Calculated properties

Within DFT-PBE, FeSi-type RuSi (space group P213) is found to have a formation energy per atom of -0.61 eV per atom. When RuSi (phase not stated) is measured, the formation enthalpy is -67 kJ/mol (298 K). Within DFT-PBE, Zn2SeTe (space group Pmn21) (remark: doubtful: it includes the strain energy of another functional's geometry) is found to have a formation energy per atom of -0.61 eV per atom.